DFT results

Within ωB97M-V//ωB97X-D3(BJ), gaseous InMe2(C2H4) (name: (ethylene)dimethylindium) (remark: not checked against measurements) is found to have an adiabatic EA of 0.89 eV.
Within r²SCAN-D4//ωB97X-D3(BJ), gaseous AlMe2(NEt2) (name: (diethylamido)dimethylaluminium) (remark: not checked against measurements; the ion is at best metastable) is found to have an adiabatic EA of -0.06 eV and an anion vertical electron detachment energy (VEDE) of 0.57 eV.
gaseous Zr(NMe2)2(OH)2 (name: bis(dimethylamido)dihydroxozirconium) was studied in ωB97M-V//ωB97X-D3(BJ) (remark: not checked against measurements; the ion is at best metastable), where its adiabatic EA equals -0.49 eV and its anion vertical electron detachment energy (VEDE) equals 0.59 eV.
gaseous MgH(NH2) (name: amidohydridomagnesium) was studied in PBE0-D3(BJ)//ωB97X-D3(BJ) (remark: not checked against measurements; the ion is at best metastable), where its adiabatic EA equals 0.24 eV and its anion vertical electron detachment energy (VEDE) equals 0.74 eV.
gaseous AlMe2(OSiMe3) (name: dimethyl(trimethylsiloxo)aluminium) was studied in ωB97M-V//ωB97X-D3(BJ) (remark: not checked against measurements; the ion is at best metastable), where its adiabatic EA equals -0.11 eV and its anion vertical electron detachment energy (VEDE) equals 0.78 eV.
gaseous CHF2CF2CHF2 (name: 1,1,2,2,3,3-hexafluoropropane) was studied in B2GP-PLYP-D3(BJ)//ωB97X-D3(BJ) (remark: not checked against measurements; the ion is at best metastable), where its EA (adiabatic, anion made up of loosely associated fragments) equals 0.01 eV.
gaseous SiF(OEt) (name: ethoxofluorosilicon) was studied in ωB97M-V//ωB97X-D3(BJ) (remark: not checked against measurements; the ion is at best metastable), where its adiabatic EA equals -0.11 eV and its anion vertical electron detachment energy (VEDE) equals 0.23 eV.
gaseous Zr(NHMe)3 (name: tris(methylamido)zirconium) was studied in ωB97M-V//ωB97X-D3(BJ) (remark: not checked against measurements), where its adiabatic EA equals 0.10 eV.
Within ωB97M-V//ωB97X-D3(BJ), gaseous InMe(GeH3) (name: (germyl)(methyl)indium) (remark: not checked against measurements) is found to have an adiabatic EA of 1.77 eV.
Within ωB97M-V//ωB97X-D3(BJ), gaseous SbI2 (name: antimony diiodide) (remark: not checked against measurements; a ground state's spin is unsure) is found to have an adiabatic EA of 2.12 eV.
Within r²SCAN-D4//ωB97X-D3(BJ), gaseous MoCl (name: molybdenum monochloride) (remark: not checked against measurements; a ground state's spin is unsure) is found to have an adiabatic EA of 1.17 eV and an anion vertical electron detachment energy (VEDE) of 1.39 eV.
gaseous ZrF4(PMe3) (name: tetrafluoro(trimethylphosphine)zirconium) was studied in PBE0-D3(BJ)//ωB97X-D3(BJ) (remark: not checked against measurements; the ion is at best metastable; a dipole-bound anion wouldn't show in this basis), where its adiabatic EA equals -0.03 eV.